## CaZrO₃ with the perovskite structure, coherently strained (001) film, biaxial ε_∥ = -2%, P21/m symmetry
r2SCAN+rVV10 results
remark: not checked against measurements
mean bond length of Ca: 2.411 Å
shortest bond of Ca: 2.284 Å
effective coordination number of Ca: 6.3
largest displacement of Ca from its ideal site: 0.32 Å
mean bond length of Zr: 2.084 Å
shortest bond of Zr: 2.063 Å